Computed values

gaseous GeMe3(O2CH), name: (formato)trimethylgermane | ωB97M-V//ωB97X-D3(BJ) | O 2p share of the orbital emptied by vertical ionization 85 % | H 1s share of the orbital emptied by vertical ionization 10 % | root-mean-square radius of the orbital emptied by vertical ionization 1.4 Å
siloxane-bridged α-quartz SiO2(0001) with 2.8 HCl/nm² adsorbed on the bare surface, 1.44 nm² supercell | RPBE//r²SCAN+rVV10 (remark: a rebuilt layer, which a real surface needn't reach) | shift of the vacuum level from the unmodified surface (against the potential deep in the slab) -0.08 eV
the reaction CH3CCH2* + O* → CH3CCH* + OH* on Mo(110) | harmonic transition-state theory on r²SCAN+rVV10//rev-vdW-DF2 (remark: the same calculation in rev-vdW-DF2 missed its lab check on barriers; a lower path, on which other bonds change too, may exist) | log10 of the forward rate constant in s⁻¹ (200 °C, per site at unit coverages) 0.0 | log10 of the forward rate constant in s⁻¹ (300 °C, per site at unit coverages) 2.3 | log10 of the forward rate constant in s⁻¹ (400 °C, per site at unit coverages) 4.0 | log10 of the backward rate constant in s⁻¹ (300 °C, per site at unit coverages) 1.5
hydroxylated (-111)-oriented monoclinic ZrO2 surface with 4.5 × 10¹⁴ bridging OH/cm², band of the O-H stretch of OH bonded to two Zr (the higher in wavenumber of 2 such; one mode per cell) at the reacting site after the step O-H* + MoO2Cl2 → O-MoO2Cl* + HCl, 1.3 nm² surface cell | PBEsol (remark: not checked against measurements; the product may have lower forms; rough, from few k-points) | infrared intensity (per cell, summed over both in-plane directions) 11 km/mol
the gas-phase dissociative electron attachment e⁻ + AlH2(NEtMe2) → AlH2⁻ + NEtMe2 | B2GP-PLYP-D3(BJ)//ωB97X-D3(BJ) (remark: not checked against measurements) | thermochemical threshold energy at 0 K 0.24 eV
Ta on B's site in free-standing monolayer h-BN | rev-vdW-DF2 (remark: the electrons may not be bound; such values missed their lab check) | transition level above valence band (0/-1) 4.28 eV | transition level relative to the vacuum level (0/-1) -1.69 eV
gas-phase protolysis Pt(MeCp)(CH3)3 + HI → Pt(CH3)3I + MeCpH, MeCpH: 1-methylcyclopentadiene | ωB97M-V//ωB97X-D3(BJ) (remark: this method missed its lab check on transition metals' reaction enthalpies) | reaction enthalpy at 298 K 20.5 kJ/mol | Gibbs energy of reaction at 100 °C and 1 bar 4.2 kJ/mol | Gibbs energy of reaction at 200 °C and 1 bar 0.0 kJ/mol | Gibbs energy of reaction at 300 °C and 1 bar -4.0 kJ/mol | Gibbs energy of reaction at 400 °C and 1 bar -7.8 kJ/mol
amorphous-phase InGaZnO4, Zn atom (bonded to 4 O; 2.83 Å from the defect) at interstitial H (charge -1; as a hydroxyl; nearest metals Zn at 2.2 Å, Ga at 2.2 Å, Ga at 2.6 Å, Zn at 2.8 Å and In at 3.1 Å) | HSE06 on r²SCAN geometries (remark: such values missed their lab check; a learned potential made the glass; metals trap two of the electrons, and in HSE06 such forms are almost never as stable as charge +1; includes a lasting rearrangement of the glass) | quadrupole coupling C_Q of ⁶⁷Zn 29.1 MHz
gaseous PtO(OH)2⁻, doublet, anion of: dihydroxooxoplatinum | ωB97X-D3(BJ) | Hirshfeld charge on the Pt atom 0.20 e | Hirshfeld charge on the lone O on the central Pt -0.47 e | least positive Hirshfeld charge on one hydroxo ligand -0.37 e | most positive Hirshfeld charge on one hydroxo ligand -0.36 e | Hirshfeld spin population on the Pt atom 0.45 | Hirshfeld spin population on the lone O on the central Pt 0.50
a-Si3N4 (4.3 F nm⁻², 4.3 NH nm⁻²), etch step (*N)3SiF + HF(g) → (*N)2SiF2 + *NH (HF breaking the Si-N back bond), at the Si atom initially bonded to one F (1.58 Å) and three N (1.73, 1.77, 1.80 Å), 1.80 Å bond cleaved, 1.16 nm² surface cell | rev-vdW-DF2//r²SCAN+rVV10 (remark: not checked against measurements; its edge-sharing tetrahedra may be unusually reactive; one patch of a glass that a learned potential made; one site of one small amorphous model; the surface is metastable, as it has a lower form) | reaction energy (from the separated reactants to the product) -1.81 eV
gas-phase dissociative electron attachment e⁻ + AlMe2(SiCl3) → AlMe(SiCl3)⁻ + CH3 | B2GP-PLYP-D3(BJ)//ωB97X-D3(BJ) (remark: not checked against measurements) | thermochemical threshold energy at 0 K 1.33 eV
zinc-blende GaAs (F-43m), Cl on As's site | DD-RSH-CAM | highest stable charge 2 e | lowest stable charge 0.00 e